{"formula": "α2-Ti₃Al", "case": "substitutional palladium on the aluminum site, 1/6 substitution", "xc": "DFT-r2SCAN", "a-axis length [angstrom]": 5.722, "unit-cell parameter c [angstrom]": 4.657, "average distance from the dopant site to its 12 nearest neighbors [angstrom]": 2.864, "lattice volume change on a per-atom basis [%]": -0.326}
{"formula": "Ge₂S₃Se", "case": "atomically thin sheet", "xc": "DFT-r2SCAN", "a-axis length [angstrom]": 3.467, "b [angstrom]": 11.97, "mean distance to the closest neighbouring atom [angstrom]": 2.428, "vertical height h between the lowest and highest atoms [angstrom]": 3.143, "Se–neighbour distance averaged over the 3 closest atoms [angstrom]": 2.528}
{"formula": "Sr₄Mg₃ intermetallic", "sg": "P6/mmm", "xc": "DFT-r2SCAN", "a-axis length [angstrom]": 6.732, "unit-cell parameter c [angstrom]": 7.133}
{"formula": "Na₃Ca₃AlP₄ (sodium calcium aluminum phosphide)", "sg": "P6₃mc", "case": "substitutional antimony on the phosphorus site (4-fold site), 1/16 substitution", "xc": "DFT-r2SCAN", "a-axis length [angstrom]": 9.191, "unit-cell parameter c [angstrom]": 7.089, "mean dopant–nearest-neighbour distance [angstrom]": 2.682, "lattice volume change on a per-atom basis [%]": 1.659}
{"formula": "orthorhombic InS", "case": "substitutional chromium on the indium site, 1/16 substitution", "xc": "DFT-PBEsol", "a-axis length [angstrom]": 3.990, "b [angstrom]": 11.08, "unit-cell parameter c [angstrom]": 3.959, "average distance from the dopant site to its 4 nearest neighbors [angstrom]": 2.395, "lattice volume change on a per-atom basis [%]": -5.156}
{"formula": "BaZrN₂ (barium zirconium nitride)", "sg": "I4̄2d", "case": "substitutional carbon on the nitrogen site, dopant: C, 6.25%", "xc": "DFT-r2SCAN", "a-axis length [angstrom]": 6.010, "unit-cell parameter c [angstrom]": 8.700, "average distance from the dopant site to its 2 nearest neighbors [angstrom]": 2.206, "lattice volume change on a per-atom basis [%]": 1.057}
{"formula": "Ba₄Mg₃Ag intermetallic", "sg": "P4/mmm", "case": "substitutional indium on the magnesium site (14-fold site), 1/12 substitution", "xc": "DFT-r2SCAN", "a-axis length [angstrom]": 4.243, "unit-cell parameter c [angstrom]": 17.57, "average distance from the dopant site to its 14 nearest neighbors [angstrom]": 3.953, "lattice volume change on a per-atom basis [%]": -0.712}
{"formula": "Ba₂AuInO₄ (barium gold indium oxide)", "sg": "P4/mmm", "case": "substitutional mercury on the gold site, 1/4 substitution", "xc": "DFT-r2SCAN", "a-axis length [angstrom]": 4.161, "unit-cell parameter c [angstrom]": 8.673, "average distance from the dopant site to its 2 nearest neighbors [angstrom]": 2.186, "lattice volume change on a per-atom basis [%]": 1.738}
{"formula": "Pu₂Pt₂In intermetallic", "sg": "P4/mbm", "xc": "DFT-PBEsol", "remark": "not the ground state", "a-axis length [angstrom]": 7.553, "unit-cell parameter c [angstrom]": 3.775}
{"formula": "MgIn2GeO6", "sg": "R3", "case": "N substituting for O (site 2 of 2), 1 in 24", "xc": "DFT-HSE06", "a-axis length [angstrom]": 5.253, "unit-cell parameter c [angstrom]": 13.88, "average distance from the dopant site to its 4 nearest neighbors [angstrom]": 2.164, "lattice volume change on a per-atom basis [%]": 0.693}
{"formula": "Ti₄Nb₃Pt₂ intermetallic", "sg": "P3̄m1", "xc": "DFT-r2SCAN", "a-axis length [angstrom]": 4.450, "unit-cell parameter c [angstrom]": 8.497, "ρ_calc [g/cm3]": 9.804, "mean distance to the closest neighbouring atom [angstrom]": 2.718, "shortest interatomic distance [angstrom]": 2.716}
{"formula": "Hf₃N (hafnium nitride)", "sg": "P6₃22", "xc": "DFT-r2SCAN", "a-axis length [angstrom]": 5.563, "unit-cell parameter c [angstrom]": 5.186}